DFT (r2SCAN) predicts that CdSiF6 (R-3) (+1% biaxial strain in the (10-10) plane) has a frequency of the lowest Γ-point optical mode (negative values denote imaginary frequencies) of 119.1 cm^-1.
hybrid DFT (HSE06) gives MoPt2-type Pt2V (+1% biaxial strain in the (001) plane) a frequency of the lowest Γ-point optical mode (negative values denote imaginary frequencies) of 107.2 cm^-1.
DFT (LDA) gives SiSSe (C2/m) (at 3 GPa) (remark: doubtful: it relaxed to a cell whose proportions differ from the given one's by over 8%) a frequency of the lowest Γ-point optical mode (negative values denote imaginary frequencies) of 86.10 cm^-1.
DFT-PBEsol predicts that GaLuCsF7 (Amm2, no. 38) has a frequency of the lowest Γ-point optical mode (negative values denote imaginary frequencies) of -27.50 cm^-1, a relative permittivity ε_r (electronic contribution, averaged over directions) of 2.514 and an isotropically averaged refractive index n(λ → ∞) of 1.585.
DFT-PBEsol gives InCu2Sr2Si (P4mm, no. 99) a frequency of the lowest Γ-point optical mode (negative values denote imaginary frequencies) of 30.43 cm^-1, an ab-plane electron-phonon resistivity at room temperature of 25.08 μΩ cm, a phonon resistivity ρ_ph parallel to c at room temperature of 142.4 μΩ cm, an electron-phonon coupling strength λ of 0.492 and a conduction-electron mean free path at room temperature of 5.651 nm.
DFT (r2SCAN) gives Sn3Si7 (I-4m2, no. 119) (at 0.5 GPa) a frequency of the lowest Γ-point optical mode (negative values denote imaginary frequencies) of 37.55 cm^-1.
DFT (r2SCAN) predicts that Ca2CuInS4 (I-42m) has a frequency of the lowest Γ-point optical mode (negative values denote imaginary frequencies) of 64.93 cm^-1, a directionally averaged lattice thermal conductivity κ_L at room temperature of 2.034 W/mK, a κ_L (⊥ c, 300 K) of 2.518 W/mK, a c-axis component of the lattice thermal conductivity tensor at room temperature of 1.066 W/mK and a Tr(κ_L)/3 at room temperature with zero isotopic mass variance of 2.038 W/mK.
DFT-PBEsol gives Mg3SSe2 (Immm, no. 71) (at 2.5 GPa) a frequency of the lowest Γ-point optical mode (negative values denote imaginary frequencies) of 112.5 cm^-1, a directionally averaged lattice thermal conductivity κ_L at room temperature of 8.951 W/mK and a Tr(κ_L)/3 at room temperature with zero isotopic mass variance of 9.167 W/mK.
DFT-PBEsol gives Ru2AgCu5 (P4/mmm) a frequency of the lowest Γ-point optical mode (negative values denote imaginary frequencies) of -53.62 cm^-1.
DFT-PBEsol predicts that RhNiBaP2 (I-4m2, no. 119) has a frequency of the lowest Γ-point optical mode (negative values denote imaginary frequencies) of 89.15 cm^-1.
DFT-PBEsol gives Hg6S5Se (Pmm2, no. 25) a frequency of the lowest Γ-point optical mode (negative values denote imaginary frequencies) of 20.06 cm^-1, a directionally averaged lattice thermal conductivity κ_L at room temperature of 0.980 W/mK and a Tr(κ_L)/3 at room temperature with zero isotopic mass variance of 0.982 W/mK.
DFT (r2SCAN) gives LaCaNO (R3m, no. 160) a frequency of the lowest Γ-point optical mode (negative values denote imaginary frequencies) of 118.3 cm^-1, a directionally averaged lattice thermal conductivity κ_L at room temperature of 5.030 W/mK, a c-axis component of the lattice thermal conductivity tensor at room temperature of 3.830 W/mK and a Tr(κ_L)/3 at room temperature with zero isotopic mass variance of 5.042 W/mK.
MACE-MPA-0 (machine-learned potential) predicts that Mg2Hg3OTe4 (R3m) has a frequency of the lowest Γ-point optical mode (negative values denote imaginary frequencies) of -114.2 cm^-1.
optPBE-vdW gives Sc2SeTe2 (R-3m, no. 166) a frequency of the lowest Γ-point optical mode (negative values denote imaginary frequencies) of 50.51 cm^-1.
DFT-PBEsol predicts that Mg5ZnO6 (P4/mmm) (+1% biaxial strain in the (001) plane) has a frequency of the lowest Γ-point optical mode (negative values denote imaginary frequencies) of 122.0 cm^-1, a directionally averaged lattice thermal conductivity κ_L at room temperature of 17.81 W/mK, a κ_L (⊥ c, 300 K) of 20.68 W/mK, a c-axis component of the lattice thermal conductivity tensor at room temperature of 12.05 W/mK and a Tr(κ_L)/3 at room temperature with zero isotopic mass variance of 18.52 W/mK.
PET-MAD-S 1.6 (machine-learned potential) gives Cu3Ba2S5 (Cmmm, no. 65) (+3% biaxial strain in the (001) plane, other dimensions held) a frequency of the lowest Γ-point optical mode (negative values denote imaginary frequencies) of 37.38 cm^-1.
DFT (r2SCAN) gives BaTeF6 (C2/m, no. 12) (on the lattice of SrTeF6) a frequency of the lowest Γ-point optical mode (negative values denote imaginary frequencies) of -107.3 cm^-1 and an isotropically averaged refractive index n(λ → ∞) of 1.469.
DFT (r2SCAN) predicts that BiTl2Ag3O6 (C2/m, no. 12) (+1.6% biaxial strain in the (100) plane) has a frequency of the lowest Γ-point optical mode (negative values denote imaginary frequencies) of 11.24 cm^-1.
hybrid DFT (HSE06) predicts that Sc4As3Se (Cmmm, no. 65) has a frequency of the lowest Γ-point optical mode (negative values denote imaginary frequencies) of 105.6 cm^-1.
DFT (r2SCAN) gives Li3Ga (Fm-3m) (-1.2% biaxial strain in the (110) plane) a frequency of the lowest Γ-point optical mode (negative values denote imaginary frequencies) of 205.3 cm^-1.
DFT-PBEsol predicts that RhFe (Pmma, no. 51) (remark: not the ground state) has a frequency of the lowest Γ-point optical mode (negative values denote imaginary frequencies) of 111.8 cm^-1.
DFT-PBEsol gives In4P3Sb (R3m, no. 160) a frequency of the lowest Γ-point optical mode (negative values denote imaginary frequencies) of 30.63 cm^-1.
DFT-PBEsol gives TaZr2HfN4 (P3m1, no. 156) a frequency of the lowest Γ-point optical mode (negative values denote imaginary frequencies) of 92.97 cm^-1, an ab-plane electron-phonon resistivity at room temperature of 58.24 μΩ cm, a phonon resistivity ρ_ph parallel to c at room temperature of 10.85 μΩ cm, an electron-phonon coupling strength λ of 0.437 and a conduction-electron mean free path at room temperature of 6.245 nm.
DFT-PBEsol gives CoIrTiGe (I-4m2, no. 119) (-1% uniaxial strain along [001]) a frequency of the lowest Γ-point optical mode (negative values denote imaginary frequencies) of 116.6 cm^-1.
DFT (r2SCAN) gives Ba2N2F (C2/c, no. 15) a frequency of the lowest Γ-point optical mode (negative values denote imaginary frequencies) of 66.40 cm^-1.
DFT (r2SCAN) gives TlSr2IO6 (R3, no. 146) a frequency of the lowest Γ-point optical mode (negative values denote imaginary frequencies) of 59.03 cm^-1, a relative permittivity ε_r (electronic contribution, averaged over directions) of 3.756, an isotropically averaged refractive index n(λ → ∞) of 1.938 and a double refraction (n_e − n_o) of -0.035.
SevenNet-l3i5+D3(BJ) (machine-learned potential) predicts that In6NP4As (R3, no. 146) (+2% biaxial strain in the (0001) plane, other dimensions held) has a frequency of the lowest Γ-point optical mode (negative values denote imaginary frequencies) of 61.37 cm^-1.
DFT-PBEsol gives MgVGe (P4/nmm) a frequency of the lowest Γ-point optical mode (negative values denote imaginary frequencies) of 128.2 cm^-1, an ab-plane electron-phonon resistivity at room temperature of 27.69 μΩ cm, a phonon resistivity ρ_ph parallel to c at room temperature of 341.3 μΩ cm, an electron-phonon coupling strength λ of 0.363 and a conduction-electron mean free path at room temperature of 4.959 nm.
hybrid DFT (HSE06) predicts that CoMn3 (P63/mmc, no. 194) (remark: doubtful: a missing or small moment may come from starting with too little spin, or none) has a frequency of the lowest Γ-point optical mode (negative values denote imaginary frequencies) of -340.2 cm^-1.
PET-OMat-S (machine-learned potential) gives BiCa (P63/mmc, no. 194) (+0.8% biaxial strain in the (0001) plane) a frequency of the lowest Γ-point optical mode (negative values denote imaginary frequencies) of 55.03 cm^-1.
DFT-PBEsol predicts that SnSc2MgO6 (R3, no. 146) (at 12 GPa) has a frequency of the lowest Γ-point optical mode (negative values denote imaginary frequencies) of 199.6 cm^-1, a relative permittivity ε_r (electronic contribution, averaged over directions) of 4.330, an isotropically averaged refractive index n(λ → ∞) of 2.081 and a double refraction (n_e − n_o) of -0.071.
DFT (LDA) gives LiAuTe (F-43m) a frequency of the lowest Γ-point optical mode (negative values denote imaginary frequencies) of 105.2 cm^-1.